DFT results

Task: estimate the rev-vdW-DF2 result for a 3-atom Au cluster on α-cristobalite SiO2(101) with 4.9 single silanols per nm² (lowest form found, unreacted with the surface) (remark: the same calculation in r2SCAN+rVV10 missed its lab check).
Answer: binding energy per atom relative to isolated adatoms (positive = bound) 1.25 eV, energy per atom relative to the bulk metal 1.76 eV and E_bind per atom, free-atom reference (positive = stable) 1.61 eV

Task: estimate the HSE06 ΔSCF on r²SCAN+rVV10 geometries result for an Al atom (in CH3Al; bonded to C, and to 3 O of the surface) of the adsorbed product of the step O-H* + O-AlMe2* → (O)2AlMe* + CH4 (earlier: AlMe3 monomer binds at O-H and loses Me as CH4) on (0001)-oriented α-Al2O3 with its surface hydroxylated to 15.3 bridging OH per nm² (coverage 0.73 per nm²) (remark: its lab check passed, but had no case like this; its calibration, in a metal, may not carry over; the product may have lower forms).
Answer: E_B(Al 2p3/2) (adsorbate-free surface E_vac = 0, calibrated to one experimental line) 77.32 eV

Task: estimate the r²SCAN+rVV10 result for a free-standing (110) slab of tetragonal (P42/nmc) HfO2 with 3 cation layers (indexed on a 3.6 × 3.6 × 5.2 Å cell, bare) (remark: not checked against measurements).
Answer: energy of the parent bulk crystal relative to the bulk monoclinic (P21/c) phase 127.8 meV per cation

Task: estimate the DFT-r2SCAN result for an In atom (bonded to 5 O; 2.85 Å from the defect) at interstitial H (charge +1; as a hydroxyl; nearest metals Zn at 2.3 Å, In at 2.7 Å, Zn at 2.7 Å, Zn at 2.8 Å and In at 2.8 Å) in amorphous indium zinc oxide with an atomic In:Zn ratio of 1:3 (remark: such values missed their lab check, which had only other elements; a learned potential made the glass).
Answer: quadrupole coupling constant C_Q of ¹¹⁵In -186 MHz and asymmetry parameter η of the electric field gradient tensor 0.26